Computed values

| Formula | Symmetry | Functional | Result | experimental value |
|---|---|---|---|---|
| F$_2$FeSn$_2$Te$_2$ | P$\bar{4}$m2 | r2SCAN shifted to the HSE06 gap | refractive index perpendicular to the c axis at 589 nm 3.97; real part of the refractive index for E ∥ c at 589 nm 3.19 | - |
| sodium orthosilicate | P$\bar{1}$ | r2SCAN shifted to the HSE06 gap | long-wavelength refractive index 1.53; ε$_∞$ 2.34; refractive index at a wavelength of 589 nm 1.55; Δn(λ → ∞) 0.006; birefringence (λ = 589 nm) 0.007; Abbe number 50 | refractive index 1.53 (single listed value) |
| AlBW$_2$ | P6$_3$/mmc | r²SCAN | maximum ρλ over the transport axes 21.4 ×10⁻¹⁶ Ω m² | - |
| FrGa$_9$Rb$_2$ | I$\bar{4}$m2 | r²SCAN | per-atom electron population of the occupied Rb(4p) states 6.0; centre of gravity of the occupied Rb 4p states with respect to the top of the valence band -12.78 eV; per-atom electron population of the occupied Ga(4s) states 1.1; centre of gravity of the occupied Ga 4s states with respect to the top of the valence band -6.17 eV; per-atom electron population of the occupied Ga(4p) states 2.2; centre of gravity of the occupied Ga 4p states with respect to the top of the valence band -3.04 eV | - |